Crystal; Space group; Case; Method; Remark; Result
Sc6Sb3AsSe2; C2/m; neutral Sc vacancy (V_Sc) (site 2 of 2), calculated in a cell of 36 atoms; HSE06; -; mean density of states in a window of roughly ±0.4 eV centred on EF 0.208 states/eV per atom
SrBi2O6; P63/mcm; neutral Li interstitial, 36-atom cell; HSE06; -; theoretical electronic gap between occupied and empty levels 0.000 eV
Ir3Pt; R-3m; (11-20)-oriented surface, 4.1 Å thick layer; r2SCAN+rVV10; -; theoretical energy band gap 0.0 eV
Ta6NbN7; Amm2; neutral N vacancy (V_N) (site 4 of 4), calculated in a cell of 28 atoms; r²SCAN; -; "average outward relaxation of the first-neighbor shell around the defect 0.013 Å; maximum host-atom displacement 0.024 Å"
Pt3Cu4; I4/mmm; -; MEAM (force field); -; volume per atom 13 Å^3/atom
SnGe5S3Te3; P1; Ga at the Ge position (Ga_Ge) (site 3 of 5), 1 in every 10 substituted; r²SCAN; doubtful: it includes the strain energy of another functional's geometry; substitution energy E_sub -0.2 eV
Ba2AuP; R-3m; -; r²SCAN; -; electron effective mass 0.32 m_e
MgInSnBi; -; (110) film, about 7 Å thick (on the ordered crystal's own axes), with Pb for the outermost In; PBEsol; -; theoretical energy band gap 0.0 eV
MgBi4O8; P-1; F at the O position (F_O) (next to 3 Bi), 1 in every 16 substituted; TM; -; "M_tot per cell 1.001 μB; largest atomic spin magnetic moment 0.157 μB"
InGa5Bi6; C2/m; -; MACE-MPA-0 (machine-learned potential); doubtful; enthalpy of mixing ΔH_mix from the P4/mmm end members InBi and GaBi 4.676 meV/atom
AuO; P21/c; -; HISS; -; theoretical minimum direct band gap 1.822 eV
LaPd6Si4; P-6m2; Ga at the Si position (Ga_Si) (9-fold site), 1 in every 12 substituted; BEEF-vdW; -; mean density of states in a window of roughly ±0.4 eV centred on EF 0.442 states/eV per atom
zincblende InAs; -; Cl at the As position (Cl_As), 1 in every 16 substituted; r²SCAN; -; "cell length a 6.161 Å; average nearest-neighbor distance at the 4-coordinate dopant site 2.865 Å; atomic volume change ΔΩ/Ω0 2.620 %"
GaAlSe3; -; nanosheet; HSE06; -; "theoretical largest energy gap near the Fermi level 2.968 eV; theoretical electronic gap between occupied and empty levels 2.968 eV"
In2Ga2N3As; R3m; neutral N vacancy (V_N) (next to 1 Ga), calculated in a cell of 32 atoms; PBEsol; -; mean density of states in a window of roughly ±0.4 eV centred on EF 0.137 states/eV per atom
Hf5Zr2C3N4; Cm; Ti at the Zr position (Ti_Zr) (next to 3 C and 3 N), 1 in every 6 substituted; optPBE-vdW; -; mean density of states in a window of roughly ±0.4 eV centred on EF 0.255 states/eV per atom